Compound; Symmetry; System; Functional; Remark; Result
α-strontium metasilicate; -; -0.8% isotropic strain within the (100) plane; HSE06; -; lowest ω_opt(Γ) (< 0 if imaginary) 88.09 cm-1
Al₄CuSi; R3̄m, rhombohedral; same cell size and shape as PtAl₄Si; PBEsol; -; ρλ along the c-axis 17.64 10⁻¹⁶ Ω m²
IrCsSe₂; P6₃/mmc, hexagonal; -; PBEsol; without LO-TO splitting; top zone-centre optical mode 218 cm-1
InTi₂N; R3̄m, rhombohedral; same cell size and shape as Hf₂InN; MACE-MPA-0 (machine-learned potential); -; lowest ω_opt(Γ) (< 0 if imaginary) 59.53 cm-1